First-principles data

1. NaSrAs (space group P-62m): r²SCAN+rVV10 B_0 39 GPa
2. Nd3TaO7 (space group Cmcm): r²SCAN+rVV10 B_0 144 GPa
3. YCu4P3 (space group P4/nmm): r2SCAN B_0 121 GPa
4. Sm7Rh3 (space group P6_3mc): r2SCAN B_0 53 GPa
5. Co2P3O10 (space group P-1): r²SCAN+U B_0 46 GPa
6. pyrochlore Lu2V2O7 (space group Fd-3m): r²SCAN+U B_0 219 GPa
7. AcCu2Al5 (space group Immm): r2SCAN B_0 91 GPa
8. β-Li3TaO4: r2SCAN B_0 102 GPa
9. antifluorite Be2C: r2SCAN B_0 207 GPa
10. Sr2PtCu (space group P21/m): r2SCAN B_0 42 GPa
11. Mn3PdS6 (space group C2/m): r2SCAN B_0 71 GPa
12. BiMgF6 (space group R-3): r2SCAN B_0 22 GPa
13. Mg5(PO4)3F (space group P63/m): r2SCAN B_0 114 GPa
14. Cu3HgTe2 (space group C2/m): r²SCAN+rVV10 B_0 26 GPa
15. Sc4AsTe3 (space group Pm-3m): r2SCAN B_0 74 GPa
16. Y3Ni3Sb4 (space group I-43d): PBEsol B_0 93 GPa
17. CeMn3Cr4O12 (space group Im-3): r²SCAN+U B_0 219 GPa
18. Hf5Rh2In4 (space group Pbam): r2SCAN B_0 125 GPa
19. Al2BiP (space group I-42d): r2SCAN B_0 64 GPa
20. ErZn2 (space group Imma): PBEsol B_0 80 GPa
21. NiPtSi2 (space group P2_1/m): r2SCAN B_0 188 GPa
22. ZnSc2O2 (space group I4/mmm): r2SCAN B_0 96 GPa
23. FeOsSi2 (space group P2_1): r2SCAN B_0 224 GPa
24. Ag2CdSnTe4 (space group I-4): r²SCAN+rVV10 B_0 44 GPa